With HSE06 on r2SCAN geometries, we obtain for the nearest metal to an H on metal at an O vacancy holding one H (charge -1; with two electrons trapped on metals) in a-InGaZnO (In:Ga:Zn = 3:1:2) (remark: such values missed their lab check; a learned potential made the glass; most sites may ionize in a larger cell; most sites are probably less stable than at charge +1) a magnitude of the ⁶⁷Zn quadrupole coupling constant C_Q, averaged over 9 sites where the metal is Zn of 20.4 MHz, a min abs(C_Q) of ⁶⁷Zn over 9 sites where the atom is Zn of 9.6 MHz, a ⁶⁷Zn C_Q magnitude (max of 9 Zn sites) of 27.8 MHz, a 1σ spread in the magnitude of C_Q(⁶⁷Zn) across 9 Zn sites of 6.0 MHz, a ⁷¹Ga QCC magnitude (C_Q), avg. of 4 sites where the metal is Ga of 25.1 MHz and a magnitude of the weakest ⁷¹Ga NMR quadrupolar coupling C_Q among 4 such Ga sites of 22.0 MHz.